Computed values

cubic scandium trialuminide in Pm3̄m, No. 221, argon at the aluminum position (ArAl) by r2SCAN (remark: not checked against measurements) -> ΔE_f relative to the most stable Ar site (Al-rich limit set by E_f = 0 for a native defect) 1.88 eV, ΔE_f relative to the most stable Ar site (Sc-rich limit set by E_f = 0 for a native defect) 0.00 eV, formation energy relative to the most stable Ar site, at the midpoint of the chemical potential range 0.15 eV